Relaxed structures from a DFT study of a C dangling bond (backed by three Si) near the interface of SiO2 on the polar faces of 4H-SiC (model 3)

They can include metastable forms and reference structures, such as a clean host or a free molecule. Learned potentials proposed many of the starting structures, and made any amorphous part.

A reaction's end (C91H9O62Si119, charge +1), relaxed in HSE06:
281
Lattice="11.0972 0 0 -0.4268 11.089 0 -0.2774 0.1456 26.3739" pbc="T T T"
C 4.108 4.489 0.603
C 3.259 7.48 0.59
C 8.022 0.785 0.678
C 5.013 1.521 0.705
C 7.111 3.754 0.685
C 1.143 5.209 0.74
C 5.498 9.641 0.687
C 0.03 0.053 0.756
C 1.948 2.178 0.758
C 10.12 3.002 0.753
C 6.288 6.704 0.759
C 0.321 8.178 0.788
C 8.505 8.99 0.816
C 2.4 10.41 0.835
C 9.267 5.956 1.103
Si 3.703 2.748 1.248
Si 9.759 1.249 1.291
Si 6.718 2.011 1.317
Si 8.808 4.167 1.33
Si 5.826 4.975 1.312
Si 2.864 5.737 1.268
Si 4.988 7.944 1.308
Si 4.175 10.881 1.289
Si 0.718 3.488 1.356
Si -0.057 6.469 1.374
Si 7.961 7.253 1.356
Si 2.026 8.66 1.38
Si 10.221 9.451 1.42
Si 7.156 10.188 1.379
Si 1.617 0.542 1.631
C 9.721 1.272 3.207
C 6.716 2.02 3.202
C 3.713 2.761 3.17
C 0.738 3.498 3.238
C 8.846 4.253 3.234
C 5.847 4.98 3.196
C 2.875 5.729 3.176
C 8.008 7.214 3.25
C 4.996 7.941 3.201
C 7.156 10.165 3.246
C 4.158 10.888 3.201
C -0.114 6.458 3.266
C 2.03 8.667 3.262
C 10.169 9.427 3.289
C 1.605 0.543 3.418
Si 8.425 2.49 3.844
Si 5.424 3.255 3.829
Si 2.453 4 3.839
Si 4.572 6.216 3.84
Si 6.287 0.298 3.858
Si 3.336 1.049 3.895
Si 0.304 1.79 3.918
Si 10.565 4.73 3.877
Si 7.552 5.476 3.853
Si 1.62 6.95 3.879
Si 9.719 7.707 3.895
Si 6.697 8.447 3.859
Si 3.733 9.173 3.87
Si 8.869 10.651 3.886
Si 0.761 9.888 3.957
C 6.294 0.296 5.743
C 8.43 2.517 5.733
C 5.434 3.258 5.72
C 2.455 4.002 5.734
C 7.569 5.478 5.737
C 4.578 6.218 5.729
C 6.714 8.428 5.744
C 3.323 1.047 5.774
C 0.315 1.79 5.789
C 10.566 4.742 5.758
C 1.602 6.952 5.763
C 9.712 7.697 5.774
C 3.732 9.175 5.758
C 0.754 9.903 5.822
C 8.863 10.649 5.768
Si 1.606 0.556 6.414
Si 9.71 1.286 6.391
Si 6.713 2.025 6.356
Si 3.734 2.775 6.377
Si 0.754 3.515 6.395
Si 8.856 4.246 6.366
Si 5.854 4.985 6.358
Si 2.881 5.72 6.383
Si -0.101 6.468 6.4
Si 8 7.203 6.378
Si 5.004 7.937 6.379
Si 2.035 8.674 6.419
Si 10.138 9.42 6.424
Si 7.15 10.153 6.379
Si 4.165 10.896 6.392
C 6.716 2.023 8.23
C 8.867 4.253 8.237
C 5.857 4.989 8.235
C 1.6 0.558 8.3
C 9.711 1.284 8.258
C 3.728 2.777 8.251
C 0.757 3.518 8.275
C 2.877 5.729 8.266
C -0.094 6.479 8.28
C 8.009 7.207 8.252
C 5.005 7.936 8.26
C 2.031 8.677 8.3
C 10.14 9.423 8.305
C 7.152 10.142 8.258
C 4.158 10.895 8.265
Si 7.151 3.757 8.838
Si 10.985 0.062 8.937
Si 8.004 0.786 8.865
Si 4.998 1.54 8.876
Si 2.036 2.287 8.926
Si 10.142 3.007 8.879
Si 4.147 4.493 8.893
Si 1.177 5.244 8.92
Si 9.295 5.984 8.887
Si 6.303 6.716 8.873
Si 3.302 7.442 8.93
Si 8.439 8.919 8.927
Si 5.439 9.661 8.89
Si 2.453 10.406 8.924
Si 0.325 8.201 8.954
C 7.998 0.775 10.73
C 7.158 3.762 10.695
C 6.313 6.722 10.743
C 10.978 0.072 10.839
C 4.988 1.542 10.752
C 2.041 2.296 10.827
C 10.144 2.999 10.751
C 4.14 4.496 10.78
C 1.173 5.25 10.812
C 9.315 5.991 10.764
C 3.294 7.439 10.833
C 8.451 8.91 10.832
C 5.437 9.655 10.768
C 2.45 10.413 10.811
C 0.333 8.217 10.865
Si 6.717 2.028 11.278
Si 8.877 4.254 11.31
Si 5.869 4.992 11.305
Si 1.601 0.568 11.441
Si 9.661 1.3 11.428
Si 0.734 3.524 11.414
Si 8.019 7.164 11.439
Si 5.019 7.925 11.393
Si 7.15 10.144 11.386
Si 4.167 10.899 11.393
Si 3.757 2.787 11.473
Si 2.869 5.71 11.482
Si -0.09 6.487 11.467
Si 2.046 8.705 11.498
Si 10.145 9.445 11.518
C 6.712 2.009 13.082
C 8.906 4.267 13.127
C 5.853 5 13.116
C 1.602 0.604 13.319
C 9.606 1.315 13.347
C 0.705 3.534 13.289
C 5.026 7.892 13.262
C 7.138 10.12 13.255
C 4.188 10.897 13.271
C 3.792 2.795 13.444
C 2.864 5.689 13.437
C -0.063 6.503 13.38
C 8.024 7.117 13.359
C 2.08 8.736 13.428
C 10.153 9.474 13.471
Si 6.324 0.346 13.767
Si 0.234 1.811 13.839
Si 6.739 8.364 13.839
Si 3.357 1.038 13.915
Si 8.278 2.668 13.85
Si 5.647 3.313 13.88
Si 10.511 4.777 13.889
Si 7.533 5.275 13.873
Si 4.633 6.15 13.868
Si 2.384 3.926 14.04
Si 1.65 7.011 14.038
Si 9.712 7.697 14.011
Si 3.856 9.175 13.961
Si 8.776 10.674 13.991
Si 0.805 10.009 14.067
C 7.16 3.741 15.092
O 6.457 0.574 15.378
O 0.079 1.888 15.447
O 3.416 0.863 15.535
O 10.208 4.862 15.517
O 4.869 5.946 15.476
H 9.694 7.671 15.491
O 6.708 8.268 15.461
O 4.235 9.161 15.587
O 8.461 10.687 15.621
O 2.04 3.649 15.667
O 1.775 7.208 15.672
O 1.012 10.264 15.708
H 7.164 3.734 16.176
Si 7.117 11.116 16.441
Si 1 2.667 16.515
Si 5.556 8.764 16.483
Si 2.392 0.19 16.59
Si 10.515 4.915 17.104
Si 4.726 6.066 17.073
Si 1.878 6.769 17.228
O 1.692 1.467 17.327
O 6.306 9.968 17.266
O 7.927 1.214 17.446
O -0.009 3.454 17.503
O 0.605 5.885 17.507
O 3.192 5.887 17.481
O 5.214 7.557 17.498
O 5.543 4.908 17.823
O 2.724 10.559 17.806
O 9.334 5.545 18.023
O 1.849 7.868 18.414
Si 7.636 1.682 18.94
O 7.087 3.198 18.99
Si 5.783 4.127 19.212
Si 9.632 6.333 19.436
O 10.531 7.698 19.419
Si 2.618 10.556 19.419
O 4.526 3.197 19.627
O 6.56 0.709 19.674
Si 0.94 8.242 19.713
O 9.032 1.595 19.759
O 3.881 9.649 19.903
O 1.206 9.846 19.852
O 8.193 6.756 20.013
O 3.106 0.965 20.051
O 6.066 5.214 20.376
O 10.398 5.244 20.368
O 5.881 7.861 20.566
Si 3.894 2.201 20.745
Si 6.816 6.572 20.821
Si 4.803 8.969 21.041
O 1.381 7.624 21.16
Si 6.316 0.628 21.281
Si 9.093 1.691 21.361
O 5.061 1.559 21.667
O 2.979 3.082 21.738
O 5.631 10.186 21.738
O 9.499 3.182 21.78
Si 10.39 4.522 21.802
O 10.122 0.628 22.004
O 7.635 1.276 21.962
O 2.887 5.744 22.09
O 3.809 8.215 22.061
Si 2.498 7.308 22.284
O 0.765 4.22 22.352
O 7.191 6.409 22.402
Si 2.354 4.298 22.579
O 9.682 5.521 22.846
O 8.795 9.572 23.282
Si 9.501 11.027 23.438
Si 8.303 5.987 23.487
O 2.034 7.591 23.856
O -0.134 11.035 24.127
H 10.168 3.015 24.155
O 2.716 4.21 24.181
H -0.21 3.08 24.323
O 8.682 7.239 24.434
O 8.996 0.761 24.461
O 6.474 8.628 24.546
Si 8.083 8.714 24.45
O 5.282 4.122 24.622
O 7.783 4.912 24.555
O 7.166 2.427 24.68
O 3.968 9.102 24.706
O 5.927 11.111 24.689
O 4.095 6.405 24.784
Si 3.173 7.724 25.045
Si 3.916 4.82 25.099
Si 7.58 0.975 25.193
Si 6.757 3.868 25.2
Si 5.388 9.67 25.201
Si 0.818 0.393 25.571
O 1.374 1.959 25.736
O 8.538 9.436 25.819
O 1.734 10.546 25.805
H 4.743 1.65 25.981
H 9.867 3.172 26.034
H 0.818 5.348 26.016
H 6.029 6.863 26.04
H 0.05 8.333 26.066
